{"formula": "amorphous In-Ga-Zn oxide (In:Ga:Zn = 3:1:1)", "case": "Zn atom (neighbours O at 1.91, 1.94 and 2.01 Å; H at 1.70 Å; nearest metal Zn at 2.97 Å; 1.7 Å from the defect) at interstitial H (charge -1; as H on metal; nearest metals Zn at 1.7 Å, In at 1.9 Å, Zn at 2.3 Å, In at 2.7 Å and In at 3.3 Å)", "xc": "HSE06 on r2SCAN geometries", "remark": "such values missed their lab check; a learned potential made the glass; usually not the lowest form at this charge; includes a lasting rearrangement of the glass", "⁶⁷Zn C_Q [MHz]": -21.9, "electric field gradient asymmetry parameter": 0.78}
{"formula": "InGaZnO4 in a low-density amorphous state at 5.24 g/cm³", "case": "Zn atom (bonded to 3 O; 3.71 Å from the defect) at an O vacancy (charge +2; the missing O was bonded to 1 In and 2 Ga; nearest metals Ga at 1.9 Å, Ga at 2.2 Å, In at 2.7 Å, Ga at 3.2 Å and Zn at 3.5 Å)", "xc": "r²SCAN", "remark": "such values missed their lab check; a learned potential made the glass", "⁶⁷Zn C_Q [MHz]": 52.8, "electric field gradient asymmetry parameter": 0.30}
{"formula": "gallium zinc oxide (amorphous, 1 Ga per 2 Zn)", "case": "Zn atom (bonded to 4 O; 3.71 Å from the defect) at interstitial H (charge -1; as H on metal; nearest metals Zn at 1.7 Å, Zn at 1.7 Å, Zn at 2.6 Å, Ga at 2.6 Å and Zn at 3.4 Å)", "xc": "HSE06 on r2SCAN geometries", "remark": "such values missed their lab check; a learned potential made the glass; usually not the lowest form at this charge", "⁶⁷Zn C_Q [MHz]": 22.0}
{"formula": "indium zinc oxide (amorphous, 1 In per 3 Zn)", "case": "Zn atom (bonded to 4 O; 2.26 Å from the defect) at interstitial H (charge -1; as a hydroxyl; nearest metals Zn at 2.2 Å, Zn at 2.3 Å, In at 2.5 Å, In at 2.6 Å and In at 2.6 Å)", "xc": "HSE06 on r2SCAN geometries", "remark": "such values missed their lab check; a learned potential made the glass; it may ionize in a larger cell; metals trap two of the electrons, and in HSE06 such forms are almost never as stable as charge +1; includes a lasting rearrangement of the glass", "⁶⁷Zn C_Q [MHz]": 9.7}
{"formula": "amorphous indium gallium zinc oxide with an atomic ratio of In:Ga:Zn = 1:2:1", "case": "Zn atom (bonded to 4 O; to 5 O without the defect; 1.81 Å from the defect) at an O vacancy (charge 0; the missing O was bonded to 1 In, 1 Ga and 1 Zn; nearest metals Ga at 1.6 Å, Zn at 1.8 Å, In at 2.0 Å, Zn at 3.4 Å and Ga at 3.5 Å)", "xc": "LAK on r2SCAN geometries", "remark": "such values missed their lab check; a learned potential made the glass", "⁶⁷Zn C_Q [MHz]": 6.6}
{"formula": "amorphous indium gallium zinc oxide with an atomic ratio of In:Ga:Zn = 1:3:2", "case": "Zn atom (bonded to 5 O; 3.24 Å from the defect) at an O vacancy (charge 0; the missing O was bonded to 1 In, 1 Ga and 1 Zn; nearest metals Zn at 1.5 Å, Ga at 1.6 Å, In at 2.5 Å, Ga at 3.1 Å and Ga at 3.1 Å)", "xc": "HSE06 on r2SCAN geometries", "remark": "such values missed their lab check; a learned potential made the glass; the sign means little, as η is near 1", "⁶⁷Zn C_Q [MHz]": -20.2}
{"formula": "amorphous indium gallium zinc oxide with an atomic ratio of In:Ga:Zn = 2:1:1", "case": "Zn atom (bonded to 4 O at 1.88 to 2.02 Å), defect-free quenched configuration #3", "xc": "HSE06 on r2SCAN geometries", "remark": "such values missed their lab check; a learned potential made the glass", "⁶⁷Zn C_Q [MHz]": 21.6}
{"formula": "amorphous In-Ga-Zn oxide (In:Ga:Zn = 1:1:2)", "case": "Zn atom (bonded to 3 O and 1 H; to 4 O without the defect; 1.77 Å from the defect) at an O vacancy holding one H (charge +1; as H on metal; the missing O was bonded to 1 Ga and 2 Zn; nearest metals Ga at 1.8 Å, Zn at 2.0 Å, Zn at 2.5 Å, Zn at 3.5 Å and Zn at 3.7 Å)", "xc": "HSE06 on r2SCAN geometries", "remark": "such values missed their lab check; a learned potential made the glass", "⁶⁷Zn C_Q [MHz]": -25.6}